Simulation summary

## AlN (aluminum nitride) in P63mc, ordered alloy with Y substituting for 1 of 4 Al atoms, wurtzite phase, neutral Al3YN4 cell with P3m1 symmetry, Y ordered in complete (0001) layers, under uniaxial tensile stress along [0001]
RPBE results
true tensile stress (at 13.8% tensile strain): 26.1 GPa
true tensile stress (at 15% tensile strain): 25.8 GPa
true tensile stress (at 15.6% tensile strain): 25.4 GPa
true tensile stress (at 16.2% tensile strain): 24.7 GPa
true tensile stress (at 17.5% tensile strain): 15.7 GPa

## hexagonal C in P63/mmc, layered graphitic form, fully relaxed tensile deformation in the [10-10] direction
rev-vdW-DF2 results
true tensile stress (at 15% tensile strain): 97.4 GPa
true tensile stress (at 17.5% tensile strain): 101.0 GPa
true tensile stress (at 18.5% tensile strain): 101.5 GPa
true tensile stress (at 20% tensile strain): 101.8 GPa
true tensile stress (at 22.5% tensile strain): 100.5 GPa
true tensile stress (at 25% tensile strain): 93.0 GPa

## Si in Fd-3m, under a constant hydrostatic pressure of 8 GPa, in tension along [100], other stresses relaxed, stress and strain counted from the hydrostatic state
RPBE results
true tensile stress (at 15% tensile strain): 21.7 GPa
true tensile stress (at 17.5% tensile strain): 25.0 GPa
true tensile stress (at 20% tensile strain): 27.7 GPa

## tetragonal WSi2 (tungsten silicide) in I4/mmm, C11b structure, uniaxial strain perpendicular to (001), in-plane lattice parameters fixed
GGA-PBEsol results
true tensile stress (at 1.2% tensile strain): 6.39 GPa
true tensile stress (at 3% tensile strain): 14.6 GPa
true tensile stress (at 6% tensile strain): 24.9 GPa
true tensile stress (at 9% tensile strain): 32.1 GPa

## TiN in Fm-3m, in tension along [211], other stresses relaxed
GGA-PBEsol results
true tensile stress (at 1% tensile strain): 4.69 GPa
true tensile stress (at 2.5% tensile strain): 11.3 GPa
true tensile stress (at 5% tensile strain): 21.3 GPa
true tensile stress (at 7.5% tensile strain): 29.7 GPa
true tensile stress (at 10% tensile strain): 36.4 GPa
true tensile stress (at 12.5% tensile strain): 40.9 GPa

## rhombohedral Al2O3 (aluminum oxide) in R-3c, α-Al2O3 structure type, tensile axis ∥ [10-11], other σ_ij = 0
GGA-PBEsol results
true tensile stress (at 1% tensile strain): 3.77 GPa
true tensile stress (at 2.5% tensile strain): 9.10 GPa
true tensile stress (at 5% tensile strain): 16.8 GPa
true tensile stress (at 7.5% tensile strain): 23.0 GPa
true tensile stress (at 10% tensile strain): 27.5 GPa
true tensile stress (at 12.5% tensile strain): 30.4 GPa

## GaAs (gallium arsenide) in F-43m, ordered alloy with B substituting for 1 of 8 Ga atoms, cell formula Ga7BAs8, SG F-43m, charge 0, tensile axis [111], other σ_ij = 0
r²SCAN results
true tensile stress (at 1% tensile strain): 1.48 GPa
true tensile stress (at 2.5% tensile strain): 3.56 GPa
true tensile stress (at 5% tensile strain): 6.77 GPa
true tensile stress (at 7.5% tensile strain): 9.34 GPa
true tensile stress (at 8.8% tensile strain): 9.93 GPa
true tensile stress (at 10% tensile strain): 9.55 GPa

## cubic Ge in Fd-3m, stretched along [100] with all other stress components relaxed to a constant 8 GPa hydrostatic pressure, stress and strain in excess of their hydrostatic values
RPBE results
true tensile stress (at 1% tensile strain): 1.00 GPa
true tensile stress (at 2.5% tensile strain): 2.51 GPa
true tensile stress (at 5% tensile strain): 5.11 GPa
true tensile stress (at 7.5% tensile strain): 7.59 GPa
true tensile stress (at 10% tensile strain): 10.1 GPa
true tensile stress (at 12.5% tensile strain): 12.3 GPa

## cubic Rh in Fm-3m, stretched along [100] with all other stress components relaxed to a constant 4 GPa hydrostatic pressure, stress and strain in excess of their hydrostatic values
GGA-PBEsol results
remark: past the first instability in r2SCAN
true tensile stress (at 27.5% tensile strain): 42.8 GPa
true tensile stress (at 30% tensile strain): 43.4 GPa
true tensile stress (at 32.5% tensile strain): 43.5 GPa
true tensile stress (at 35% tensile strain): 43.3 GPa
true tensile stress (at 37.5% tensile strain): 42.8 GPa
true tensile stress (at 40% tensile strain): 42.0 GPa

## trigonal SiO2 in P3121, alpha-quartz form, [10-1-1] tensile test, cell otherwise relaxed
GGA-PBEsol results
remark: the indices depend on the axes' setting, which may be turned 180° about c from the usual one
true tensile stress (at 5% tensile strain): 3.13 GPa

## cubic W in Im-3m, under [100] uniaxial tensile stress
RPBE results
true tensile stress (at 15% tensile strain): 27.6 GPa
true tensile stress (at 17.5% tensile strain): 26.5 GPa

## Ru in P63/mmc, in tension along [10-11], other stresses relaxed
RPBE results
true tensile stress (at 1% tensile strain): 4.40 GPa
true tensile stress (at 2.5% tensile strain): 10.5 GPa
true tensile stress (at 5% tensile strain): 18.8 GPa
true tensile stress (at 7.5% tensile strain): 24.2 GPa
true tensile stress (at 8.8% tensile strain): 25.6 GPa
true tensile stress (at 9.6% tensile strain): 26.1 GPa

## hexagonal MoP (molybdenum phosphide) in P-6m2, WC structure, under uniaxial tensile stress along [2-1-10]
GGA-PBEsol results
true tensile stress (at 1% tensile strain): 2.83 GPa
true tensile stress (at 2.5% tensile strain): 6.73 GPa
true tensile stress (at 5% tensile strain): 12.3 GPa
true tensile stress (at 7.5% tensile strain): 16.8 GPa
true tensile stress (at 10% tensile strain): 20.2 GPa
true tensile stress (at 12.5% tensile strain): 22.4 GPa

## cubic Al in Fm-3m, stretched along [100] with all other stress components relaxed to a constant 4 GPa hydrostatic pressure, stress and strain in excess of their hydrostatic values
RPBE results
remark: past the first instability in r2SCAN
true tensile stress (at 20% tensile strain): 12.4 GPa
true tensile stress (at 22.5% tensile strain): 13.4 GPa
true tensile stress (at 25% tensile strain): 14.2 GPa
true tensile stress (at 27.5% tensile strain): 14.9 GPa
true tensile stress (at 30% tensile strain): 15.3 GPa
true tensile stress (at 32.5% tensile strain): 15.6 GPa

## Cu in Fm-3m, under a constant hydrostatic pressure of 4 GPa, in tension along [111], other stresses relaxed, stress and strain counted from the hydrostatic state
GGA-PBEsol results
remark: past the first instability in r2SCAN
true tensile stress (at 12.5% tensile strain): 23.3 GPa
true tensile stress (at 15% tensile strain): 25.7 GPa
true tensile stress (at 17.5% tensile strain): 27.4 GPa
true tensile stress (at 20% tensile strain): 28.6 GPa
true tensile stress (at 22.5% tensile strain): 29.2 GPa
true tensile stress (at 25% tensile strain): 29.4 GPa

## cubic InAs (indium arsenide) in F-43m, under [100] uniaxial tensile stress
r²SCAN results
true tensile stress (at 1% tensile strain): 0.52 GPa
true tensile stress (at 2.5% tensile strain): 1.34 GPa
true tensile stress (at 5% tensile strain): 2.80 GPa
true tensile stress (at 7.5% tensile strain): 4.33 GPa
true tensile stress (at 10% tensile strain): 5.93 GPa
true tensile stress (at 12.5% tensile strain): 7.55 GPa

## GaN (gallium nitride) in P63mc, ordered alloy with Be substituting for 1 of 8 Ga atoms, wurtzite, charge-neutral Ga7BeN8 supercell, space group P3m1, uniaxial tension along [0001], other stress components relaxed
r²SCAN results
true tensile stress (at 9.7% tensile strain): 25.5 GPa
true tensile stress (at 10% tensile strain): 23.1 GPa
true tensile stress (at 12.5% tensile strain): 26.3 GPa

## NiSi in Pnma, MnP-type structure, axes b < a < c, in tension along [001], other stresses relaxed
r²SCAN results
remark: not well converged with the k-mesh, so an early peak may not be real
true tensile stress (at 1% tensile strain): 1.38 GPa
true tensile stress (at 2.5% tensile strain): 3.46 GPa
true tensile stress (at 5% tensile strain): 6.85 GPa
true tensile stress (at 7.5% tensile strain): 9.00 GPa
true tensile stress (at 10% tensile strain): 11.8 GPa
true tensile stress (at 12.5% tensile strain): 14.4 GPa

## InP in F-43m, under a constant hydrostatic tension of 2 GPa, in tension along [100], other stresses relaxed, stress and strain counted from the hydrostatic state
RPBE results
true tensile stress (at 1% tensile strain): 0.54 GPa
true tensile stress (at 2.5% tensile strain): 1.38 GPa
true tensile stress (at 5% tensile strain): 2.82 GPa
true tensile stress (at 7.5% tensile strain): 4.30 GPa
true tensile stress (at 10% tensile strain): 5.78 GPa
true tensile stress (at 12.5% tensile strain): 7.22 GPa

## LiNbO3 in R3c, LiNbO3-type structure, in tension along [10-11], other stresses relaxed
r²SCAN results
remark: the structure may change to another form before the highest stress; past the first instability in r2SCAN
true tensile stress (at 22.5% tensile strain): 11.3 GPa

## orthorhombic TiSi2 (titanium silicide) in Fddd, C54, b < a < c, uniaxial strain ⊥ (100), transverse lattice vectors fixed
r²SCAN results
true tensile stress (at 12% tensile strain): 20.7 GPa
true tensile stress (at 15% tensile strain): 12.6 GPa

## cubic Mo in Im-3m, constant hydrostatic P = −2 GPa, tension ∥ [100], other σ_ij relaxed, σ and ε referenced to the state under P alone
r²SCAN results
true tensile stress (at 15% tensile strain): 30.1 GPa

## hexagonal SiC in P63mc, 4H phase, stretched in the [0001] direction, transverse and shear stresses relaxed
GGA-PBEsol results
true tensile stress (at 15% tensile strain): 48.2 GPa
true tensile stress (at 17.5% tensile strain): 47.5 GPa
true tensile stress (at 20% tensile strain): 42.1 GPa